PBE run on pre-perovskite lead titanate, ε_[001] = +1%, uniaxial finished: mean electron effective mass = 1.09 m_e
PBEsol run on Mg2CuZnO4 [No. 99] finished: density = 5.324 g/cm³, mean distance to the nearest neighbour = 2.092 Å, lattice constant a = 2.990 Å, lattice constant c = 8.424 Å, mean distance from the Cu site to its 6 nearest neighbours = 2.111 Å
PBEsol run on Cu3AsSe4 [No. 121], ε_[001] = -0.75%, uniaxial finished: density of states within about 0.2 eV of the Fermi level = 0.324 states/eV per atom, energy relative to the unstrained cell = 0.147 meV/atom, uniaxial stress, positive in tension = -0.300 GPa
MACE-MPA-0 (machine-learned potential) run on BaPbNb2O6 [P4/mmm] finished: volume = 14.2 Å³/atom
rev-vdW-DF2 run on Al2SeS [P-6m2] finished: volume = 23.6 Å³/atom
MACE-MPA-0 (machine-learned potential) run on SiZr2TiO8 [No. 12] (remark: without LO-TO splitting) finished: highest zone-center phonon frequency = 781 cm-1
LDA run on Ga6AsSb5 [No. 8], [001]–[010] shear strain: +0.75% finished: energy relative to the unstrained cell = 0.106 meV/atom, shear stress = 0.175 GPa
LDA run on ordered GaP0.5As0.5 [No. 6], (010)-plane biaxial strain: -1.2% finished: mean electron effective mass = 0.35 m_e